Task: estimate the r2SCAN molecular dynamics result for the recoil ejection of H from the surface of initially clean Si(100)-p(2×2) (asymmetric dimers) with 3.4 HBr/nm² added (kick along the outward normal to the H atom, which has 1 H-Si bond to the surface and lies 0.62 Å below the highest atom, 1.18 nm² cell at 0 K, one trajectory after a recoil of 3.719 eV).
Answer: out-of-plane kinetic energy of the hydrogen atom at 2.13 fs 2.59 eV, out-of-plane kinetic energy of the hydrogen atom at 4.96 fs 1.14 eV, out-of-plane kinetic energy of the hydrogen atom at 9.25 fs 0.49 eV and out-of-plane kinetic energy of the hydrogen atom at 15.35 fs 0.24 eV